We ran TPSS on Ag replacing Pt (Ag_Pt) (next to 2 Ge, 4 Pt and 4 Si) in ordered PtGe0.25Si0.75 in P21/m, #11 (Ag doping level: 6.25%) and found that its DOS within ~0.4 eV of E_F is 0.281 states/eV per atom.